DFT results

| crystal | space group | system | functional | theoretical energy gap [eV] | observed |
|---|---|---|---|---|---|
| cadmoselite (CdSe) | - | -0.8% biaxial strain in the (11-20) plane | hybrid DFT (HSE06) | 1.56 | unstrained CdSe (hexagonal, P63mc): band gap 1.74 eV |
| ZrSnC2 | #156 | - | hybrid DFT (HSE06) | 2.26 | - |
| Lu2VAsO8 | I-4m2 | - | mBEEF | 3.80 | - |
| KNaZn2As2 | P-3m1 | on the lattice of KNaZn2P2 | hybrid DFT (HSE06) | 1.51 | - |
| Pd2CdCu3 | #123 | - | hybrid DFT (HSE06) | 0.00 | - |
| CaAgRhH6 | F-43m | -1.5% uniaxial strain along [001] | DD-r²SCANH | 3.87 | - |
| LaYW2N6 | #38 | - | hybrid DFT (HSE06) | 2.11 | - |
| Sn4Ge7Si | #156 | - | vdW-DF-cx | 0.00 | - |